First-principles data

0.25 ML O(fcc)/Ir(111)-(2×2), surface Ir atom (bonded to O and 9 Ir, and to Ru of the adsorbate; 1.2 Å below the adsorbate-free surface's top heavy atom) beside the adsorbed product of the step Ru(EtCp)2 → Ru(EtCp)* + EtCp*, θ = 0.98 nm⁻²
functional: PBEsol ΔSCF on r2SCAN+rVV10 geometries
remark: its lab check passed, but had no case like this; the product may have lower forms
Ir 4f7/2 core-level binding energy relative to EF (calibrated against one experimental peak): 60.96 eV
EB(Ir 4f7/2) − EB(substrate Ir 4f7/2): 0.15 eV

hydroxylated α-Al2O3(0001) termination with 15.3 μ-OH/nm², Ir atom (in a molecule with no bond to the surface; bonded to 6 O) of intact adsorbed Ir(acac)3, θ = 0.73 nm⁻²
functional: r2SCAN ΔSCF on r2SCAN+rVV10 geometries
remark: its lab check passed, but had no case like this; its calibration, in a metal, may not carry over; less sure for a transition metal in a compound
Ir 4f7/2 core ionization energy (relative to the vacuum level of the surface with no adsorbate, calibrated using one experimental peak): 66.81 eV